Calculated properties

Compound & Symmetry & Functional & Remark & E_mix (ref. MgSc₂ZrO and MgLa₂ZrO, both P4/mmm) [meV/atom] \\
\hline
La3 Mg2 O2 Sc1 Zr2 & Fmmm & r²SCAN & doubtful: the cell and its end members may not have kept one structure & 42.53 \\